{"compound": "Cu1 Ti1 W1(100) slab", "space_group": "P4/nmm, tetragonal", "system": "d_slab = 7.8 Å", "method": "rMS-RPBEl", "electronic density of states near the Fermi level (within about 0.2 eV) [states/eV per atom]": 0.952}
{"compound": "Pd1 Ta2 Te6", "space_group": "C2/m, monoclinic", "system": "2D sheet, 1 monolayer", "method": "r²SCAN+rVV10", "electronic density of states near the Fermi level (within about 0.2 eV) [states/eV per atom]": 0.222}